r2SCAN+SOC predicts that Y$_4$SiPTeSe (Imma) (C2/m configuration, 50% heteroatomic pairs) (remark: doubtful: it includes the strain energy of another functional's geometry) has an energy per atom referenced to the P2/m atomic arrangement of 2.007 meV/atom.

DFT-PBEsol gives Cs$_2$CdPbO$_4$ (P1) an energy per atom referenced to the P2/m atomic arrangement of 7.047 meV/atom.

SevenNet-l3i5 (machine-learned potential) gives Li$_2$CdPbO$_4$ (Cmmm) an energy per atom referenced to the P2/m atomic arrangement of 13.89 meV/atom.

DFT (r2SCAN) predicts that MgPbSn$_2$Te$_4$ (Cmmm) has an energy per atom referenced to the P2/m atomic arrangement of -20.11 meV/atom.

DFT (LDA) predicts that SbTeSe4 (C2) (remark: doubtful: it includes the strain energy of another functional's geometry) has an energy per atom referenced to the P2/m atomic arrangement of 1.304 meV/atom.

DFT-PBEsol predicts that Ba$_4$GeTeIBr (Imma) (Imma configuration, 50% heteroatomic pairs) has an energy per atom referenced to the P2/m atomic arrangement of 0.324 meV/atom.

mBEEF gives Sc$_5$Ga$_3$N$_8$ (Cmm2) (remark: doubtful: it includes the strain energy of another functional's geometry) an energy per atom referenced to the P2/m atomic arrangement of -0.581 meV/atom.

hybrid DFT (HSE06) gives MgCdScN (P2$_1$/m) (Pm configuration, 56% heteroatomic pairs) (remark: doubtful: it includes the strain energy of another functional's geometry) an energy per atom referenced to the P2/m atomic arrangement of 14.71 meV/atom.

hybrid DFT (HSE06) predicts that Ni$_2$GaSnAl (P2$_1$/m) (remark: doubtful: it includes the strain energy of another functional's geometry) has an energy per atom referenced to the P2/m atomic arrangement of 4.789 meV/atom.

HSE03+SOC predicts that ZrPtS4 (P-1) (remark: doubtful: it includes the strain energy of another functional's geometry) has an energy per atom referenced to the P2/m atomic arrangement of -41.94 meV/atom.

hybrid DFT (HSE06) predicts that SrMgSn$_2$Se$_4$ (Cmmm) (remark: doubtful: it includes the strain energy of another functional's geometry) has an energy per atom referenced to the P2/m atomic arrangement of -54.92 meV/atom.

hybrid DFT (HSE06) predicts that YScTl$_2$Se$_4$ (P1) (remark: doubtful: it includes the strain energy of another functional's geometry) has an energy per atom referenced to the P2/m atomic arrangement of -2.490 meV/atom.

optPBE-vdW gives Cr2TaNbC4 (Imma) (Imma order with 46% unlike pairs) (remark: doubtful: it includes the strain energy of another functional's geometry) an energy per atom referenced to the P2/m atomic arrangement of 14.21 meV/atom.

hybrid DFT (HSE06) gives Ba$_4$TeSI$_2$ (P$\bar{1}$) (remark: doubtful: it includes the strain energy of another functional's geometry) an energy per atom referenced to the P2/m atomic arrangement of 21.98 meV/atom.

hybrid DFT (HSE06) gives CaLaY$_2$Te$_4$ (Cmmm) (remark: doubtful: it includes the strain energy of another functional's geometry) an energy per atom referenced to the P2/m atomic arrangement of 20.34 meV/atom.

DFT-PBEsol predicts that Rb$_2$PbHfSe$_4$ (P1) has an energy per atom referenced to the P2/m atomic arrangement of -7.427 meV/atom.